Calculated properties

hydrogen diffusion along the CSL heterointerface of Cu(111) and Ti(0001), matched at 4:3 surface cells, rotated by 30°, Ti strained by -0.6% and -0.6%
functional: GGA-PBEsol
remark: the same calculation in r2SCAN missed its lab check; an idealized interface; the defect probably lies lower away from the interface
total activation energy for diffusion along [-101]: 0.35 eV
total activation energy for diffusion along [1-21]: 0.35 eV
activation energy in the easiest direction minus the bulk value: -0.05 eV
Q_gb − Q_v + E_seg (minimum over directions, E_seg < 0 for segregation): -0.70 eV

fluorinated monoclinic HfO2(-111), with 18.3 F per nm², N atom (bonded to 2 C and Hf, and to Hf of the surface) of intact adsorbed HfCp(NMe2)3, coverage 0.76 per nm²
functional: r2SCAN+rVV10
remark: the surface is metastable, as it has a lower form; a bond of the surface opens
shortest N–C bond length: 1.48 angstrom
longest N–C bond: 1.50 angstrom
d_N-Hf: 2.32 angstrom
nitrogen–hafnium bond distance to the surface: 2.12 angstrom
Δz above the uppermost heavy atom of the adsorbate-free surface: 1.9 angstrom